Formula	Space group	Case	Functional	Remark	Result
Ni(111) [Fm-3m]/BP(111)B [F-43m] interface	-	-	r2SCAN+rVV10	-	shortest interatomic distance across the interface 1.92 angstrom; interface dipole potential 0.354 eV
InSb/Hg0.5Cd0.5Te on InSb(110)	-	-	HSE06 + SOC	this method failed a lab check: barrier for electrons	CBO (second layer − the first layer) -0.0181 eV
Ru(0001) [P63/mmc] contact to NaNO3(0001) [R-3c], fit 2	-	-	r2SCAN+rVV10 with HSE06 band edges	this method failed a lab check: a barrier's change between two metals on one substrate	n-type Schottky barrier height 1.54 eV; p-type Schottky barrier height 3.59 eV
copper in aluminum at 550 K	-	-	r2SCAN	-	segregation free energy at grain boundaries (ΔF_seg) -0.311 eV; E_seg,min -0.585 eV; lattice volume expansion per solute atom -5.44 Å³
P63/mmc MoS2(0001) on Cmc21 SrBi2Ta2O9(110)	-	-	r2SCAN+rVV10 with HSE06 band edges	-	VBO (film − the substrate) 1.44 eV; CBO (film − the substrate) -0.850 eV
AlOF	Pnma	(1 0 1) face	r2SCAN	-	ionization potential 9.37 eV
Rb2O(111) [Fm-3m]/In4Sn3O12(001) [P-1] interface	-	-	r2SCAN+rVV10	-	ideal work of separation 1.11 J m-2; shortest interatomic distance across the interface 2.04 angstrom; interface dipole potential -3.70 eV
ilmenite-type ZnTiO3	R-3	-	r2SCAN+rVV10	-	net spin moment 0.00 Bohr magnetons per atom